Computed values

Calculations on trichloro(propyl)silane adsorbed on amorphous HfO2 with 6.7 OH/nm² (1.19 nm² cell) with transition-state theory on HSE06-D3(BJ)//r2SCAN+rVV10 (remark: not checked against measurements; includes a rearrangement of the surface; one patch of a glass that a learned potential made) yield an activation energy of non-dissociative desorption at 250 °C (Arrhenius) of 1.05 eV, a log10 of the rate coefficient for molecular desorption in s⁻¹ at 150 °C of 6.4, a log10 of the rate coefficient for molecular desorption in s⁻¹ at 250 °C of 8.8, a log10 of the rate coefficient for molecular desorption in s⁻¹ at 350 °C of 10.4 and a log10 of the rate coefficient for molecular desorption in s⁻¹ at 450 °C of 11.6. With transition-state theory on optB88-vdW//r2SCAN+rVV10, we obtain for bis(ethylcyclopentadienyl)ruthenium adsorbed on a full inhibitor layer of (dimethylamino)dimethyl(octyl)silane (bound by SiMe2(nOct)(NMe2) → SiC12H28N* + ½ H2; 1.9 per nm²) on bare (0001) face of ruthenium (1.57 nm² cell) (remark: not checked against measurements; the inhibitors move aside, over an unknown barrier; with estimated vibrations) an activation energy of non-dissociative desorption at 250 °C (Arrhenius) of 1.35 eV, a log10 of the rate coefficient for molecular desorption in s⁻¹ at 150 °C of 2.1, a log10 of the rate coefficient for molecular desorption in s⁻¹ at 250 °C of 5.2 and a log10 of the rate coefficient for molecular desorption in s⁻¹ at 350 °C of 7.3. With transition-state theory on r2SCAN+rVV10, we obtain for triisobutylaluminium adsorbed on a full inhibitor layer of aniline (bound by aniline → C6H6N* + ½ H2; 2.7 per nm²) on bare (110) face of tungsten (1.48 nm² cell) (remark: not checked against measurements; with estimated vibrations) an activation energy of non-dissociative desorption at 250 °C (Arrhenius) of 1.55 eV, a log10 of the attempt frequency for molecular desorption in s⁻¹ at 250 °C of 20.7, a log10 of the rate coefficient for molecular desorption in s⁻¹ at 150 °C of 2.2, a log10 of the rate coefficient for molecular desorption in s⁻¹ at 250 °C of 5.8 and a log10 of the rate coefficient for molecular desorption in s⁻¹ at 350 °C of 8.2. Calculations on Co(CO)3(NO) adsorbed on a full inhibitor layer of (dimethylamino)trimethylsilane (bound by SiMe3(NMe2) + H* → SiC3H9* + C2H7N; 2.8 per nm²), less one molecule per cell, on amorphous SiO2 with 4.1 OH/nm² (1.45 nm² cell) with transition-state theory on HSE06-D3(BJ)//r2SCAN+rVV10 (remark: not checked against measurements; its electronic state is in doubt; one patch of a glass that a learned potential made; the slab has a lower form; with estimated vibrations) yield an activation energy of non-dissociative desorption at 250 °C (Arrhenius) of 0.44 eV, a log10 of the rate coefficient for molecular desorption in s⁻¹ at 150 °C of 11.5 and a log10 of the rate coefficient for molecular desorption in s⁻¹ at 250 °C of 12.5.